{"formula": "α-quartz SiO2", "sg": "P3221", "case": "B on Si's site next to N on O's site, charge +1, spin 1/2, about C1 symmetry, nucleus: O with 1 B at 1.33 Å and 1 Si at 1.64 Å, 2.44 Å from the atom with the most spin", "xc": "hybrid DFT (HSE06)", "net p spin on the atom (in its PAW sphere) [electrons]": 0.019}
{"formula": "monoclinic HfO2", "sg": "P21/c", "case": "Ti on Hf's site, charge +1, spin 1/2, about C1 symmetry, nucleus: O with 3 Hf at 2.03 to 2.15 Å, 2.73 Å from the atom with the most spin", "xc": "hybrid DFT (HSE06)", "net p spin on the atom (in its PAW sphere) [electrons]": 0.035}
{"formula": "β-Si₃N₄", "sg": "No. 176", "case": "Mn replacing Si, charge 0, spin 3/2, about Cs symmetry, nucleus: N with 2 Si at 1.75 Å and 1 Mn at 1.80 Å, 1.8 Å from the atom with the most spin", "xc": "hybrid DFT (HSE06)", "net p spin on the atom (in its PAW sphere) [electrons]": -0.038}